Calculated properties

triclinic Cd3Zn6Se3AsTe5 in No. 1, near configuration | DFT-r2SCAN (remark: doubtful: the reference from which the result counts may be unsound) | pairwise interaction energy ΔE_int (positive = repulsive): 0.111 eV